DFT results

Compound	Symmetry	Case	Functional	Remark	Result
CdTlBr3(102) surface	#62	Tl termination above Br	r2SCAN+rVV10	-	change in distance of the outermost Tl atoms from the slab midplane on relaxation -0.33 Å
BaFeN2	Cmce	(130) surface, ending in Ba over N, Fe, N and Ba	r2SCAN	The ionisation energy lies outside the usual range, so it may be wrong	change in distance of the outermost Ba atoms from the slab midplane on relaxation -0.16 Å